First-principles data

With rVV10, we obtain for a substitutional Ga impurity at the Zr site (Ga_Zr) in ZrS₃ [P2₁/m] (1/8 substitution) a net magnetic moment of the simulation cell (spin only) of 1 μB and a largest local magnetic moment (spin contribution) of 0.134 μB.